First-principles data

* MgSnSSe in R3m: DFT (PBEsol) elastic constant C33 96.97 GPa, elastic constant C44 39.29 GPa
* In2AuP3 in P3m1: DFT (PBEsol) elastic constant C33 100.9 GPa, elastic constant C44 5.15 GPa
* Mg2SSe in R3m: DFT (PBEsol) elastic constant C33 87.03 GPa, elastic constant C44 14.01 GPa
* rutile hafnium oxide in P42/mnm: DFT-LDA elastic constant C33 508.4 GPa, elastic constant C44 108.3 GPa